Calculations on the etch step (*O)3SiF + HF(g) + H2O(g) → (*O)2SiF2 + *OH + H2O(g) (HF breaking the Si-O back bond, with H2O as the proton's relay) on OH-terminated a-SiO2, 4.1 OH/nm² (initial bond lengths at one Si site: Si–F 1.58 Å, Si–O 1.60, 1.61, 1.63 Å, cell area 1.45 nm²) with r2SCAN+rVV10 (remark: this method missed its lab check on barriers; one patch of a glass that a learned potential made; one site of one small amorphous model; the reference surface relaxed to a lower form; the surface is metastable, as it has a lower form) yield an intrinsic barrier from the adsorbed state of 0.83 eV, a transition-state energy vs. reactants at infinite separation of -0.44 eV and a reverse barrier from the adsorbed products of 1.64 eV.
With rev-vdW-DF2//r2SCAN+rVV10, we obtain for the reaction Cl* + Si2H6 → SiH3* + SiH3Cl on dimerized Si(100)-(2×1) surface saturated with one Cl atom per dimer atom (in-plane cell area 1.18 nm²) (remark: r2SCAN+rVV10 missed its lab check on barriers; a higher saddle may lie on the way; a lower, reacted state exists; the saddle covers only part of the step) a transition-state energy relative to the adsorbed state of 2.26 eV.